First-principles data

Si-terminated IrSi(011) slab (axes b < a < c) carrying adsorbed CH3CHNCH3
functional: detailed balance with unit sticking on r²SCAN+rVV10//rev-vdW-DF2
remark: the same calculation in rev-vdW-DF2 missed its lab check on binding energies
log10 of the desorption rate constant in s⁻¹ at 200 °C: -2.8
log10 of the desorption rate constant in s⁻¹ at 300 °C: 0.6
log10 of the desorption rate constant in s⁻¹ at 400 °C: 3.0

CO on a ScSi(010) surface terminated by both Sc and Si atoms (indexed with c < a < b)
functional: detailed balance with unit sticking on optB88-vdW//rev-vdW-DF2
remark: the same calculation in rev-vdW-DF2 missed its lab check on binding energies; the program warned about an electronic state
log10 of the desorption rate constant in s⁻¹ at 200 °C: -1.3
log10 of the desorption rate constant in s⁻¹ at 300 °C: 1.8
log10 of the desorption rate constant in s⁻¹ at 400 °C: 3.9

Al(CH3)3/Ru(10-15)
functional: detailed balance with unit sticking on RPBE//rev-vdW-DF2
remark: the same calculation in rev-vdW-DF2 missed its lab check on binding energies; some starts fell apart, so it may be short-lived
log10 of the desorption rate constant in s⁻¹ at 200 °C: 1.7
log10 of the desorption rate constant in s⁻¹ at 300 °C: 4.5
log10 of the desorption rate constant in s⁻¹ at 400 °C: 6.3

cyclo[C(CH2)CHCHCHCH](ads) on Rh(111)
functional: detailed balance with unit sticking on rev-vdW-DF2
remark: this method missed its lab check on binding energies
log10 of the desorption rate constant in s⁻¹ at 200 °C: -20.3
log10 of the desorption rate constant in s⁻¹ at 300 °C: -13.5
log10 of the desorption rate constant in s⁻¹ at 400 °C: -8.8

Al(N(CH3)2)Cl2 adsorbed on Al-terminated Al3Ta(110)
functional: detailed balance with unit sticking on RPBE//rev-vdW-DF2
remark: the same calculation in rev-vdW-DF2 missed its lab check on binding energies
log10 of the desorption rate constant in s⁻¹ at 200 °C: 2.9
log10 of the desorption rate constant in s⁻¹ at 300 °C: 5.6
log10 of the desorption rate constant in s⁻¹ at 400 °C: 7.4

AlH2Br on the mixed aluminum/scandium-terminated Al3Sc (111) surface
functional: detailed balance with unit sticking on r²SCAN+rVV10//rev-vdW-DF2
remark: the same calculation in rev-vdW-DF2 missed its lab check on binding energies; some starts fell apart, so it may be short-lived
log10 of the desorption rate constant in s⁻¹ at 200 °C: -3.2
log10 of the desorption rate constant in s⁻¹ at 300 °C: 0.2
log10 of the desorption rate constant in s⁻¹ at 400 °C: 2.6

C2H2 adsorbed on Si-terminated MnP-type RhSi(011) (axes b < a < c)
functional: detailed balance with unit sticking on r²SCAN+rVV10//rev-vdW-DF2
remark: the same calculation in rev-vdW-DF2 missed its lab check on binding energies
log10 of the desorption rate constant in s⁻¹ at 200 °C: -7.5
log10 of the desorption rate constant in s⁻¹ at 300 °C: -3.2
log10 of the desorption rate constant in s⁻¹ at 400 °C: -0.2

SiH3N(C(CH3)(NCH3))(CH3) adsorbate on Co–Si-terminated CoSi(100)
functional: detailed balance with unit sticking on RPBE//rev-vdW-DF2
remark: the same calculation in rev-vdW-DF2 missed its lab check on binding energies; some starts fell apart, so it may be short-lived
log10 of the desorption rate constant in s⁻¹ at 200 °C: 10.1
log10 of the desorption rate constant in s⁻¹ at 300 °C: 11.9
log10 of the desorption rate constant in s⁻¹ at 400 °C: 13.1

H2O adsorbed on W(110)
functional: detailed balance with unit sticking on RPBE//rev-vdW-DF2
remark: the same calculation in rev-vdW-DF2 missed its lab check on binding energies
log10 of the desorption rate constant in s⁻¹ at 200 °C: 12.4
log10 of the desorption rate constant in s⁻¹ at 300 °C: 12.8
log10 of the desorption rate constant in s⁻¹ at 400 °C: 13.1

CH2CHCHCCH2/Mo(111)
functional: detailed balance with unit sticking on RPBE//rev-vdW-DF2
remark: the same calculation in rev-vdW-DF2 missed its lab check on binding energies
log10 of the desorption rate constant in s⁻¹ at 200 °C: -4.1
log10 of the desorption rate constant in s⁻¹ at 300 °C: -0.1
log10 of the desorption rate constant in s⁻¹ at 400 °C: 2.7

CH3NCHC(CH2)OH on δ-Ni2Si(100), Ni-terminated, in the b < a < c axis setting
functional: detailed balance with unit sticking on RPBE//rev-vdW-DF2
remark: the same calculation in rev-vdW-DF2 missed its lab check on binding energies
log10 of the desorption rate constant in s⁻¹ at 200 °C: 10.6
log10 of the desorption rate constant in s⁻¹ at 300 °C: 11.9
log10 of the desorption rate constant in s⁻¹ at 400 °C: 12.8

cyclo-[CH(SiI3)CHCHCHCH] on Si-terminated CoSi2(111)
functional: detailed balance with unit sticking on r²SCAN+rVV10//rev-vdW-DF2
remark: the same calculation in rev-vdW-DF2 missed its lab check on binding energies
log10 of the desorption rate constant in s⁻¹ at 200 °C: 6.4
log10 of the desorption rate constant in s⁻¹ at 300 °C: 8.8
log10 of the desorption rate constant in s⁻¹ at 400 °C: 10.3